DFT results

When a substitutional W impurity at the Al site in w-AlN (charge 0, spin 3/2, about Cs symmetry, nucleus: W with 4 N at 2.00 to 2.18 Å, part of the defect and with the most spin) is calculated with HSE06 (remark: transition-metal guests' couplings missed their lab check; the ground state is unsure; much of the isotropic part may be the PAW potential's error; the PAW potential made test molecules' isotropic parts too large; the orbital term is left out, and may be large; the isotropic part lacks core polarization; in a test radical the isotropic part was over 25% off the all-electron value), the tungsten-183 principal hyperfine parameter of least magnitude is 11.6 MHz, the intermediate-magnitude principal value of A(¹⁸³W) is -42.6 MHz and the ¹⁸³W hyperfine coupling Azz (principal component with the largest absolute value) is -42.9 MHz.